## superlattice built from repeated rutile TiO2/GeO2 (100) bilayers, 2/2 cation-layer stacking, stress-free
GGA-PBEsol results
remark: not checked against measurements
total energy referenced to 0.5 rutile-phase TiO2 plus 0.5 rutile-phase GeO2: -0.5 meV per formula unit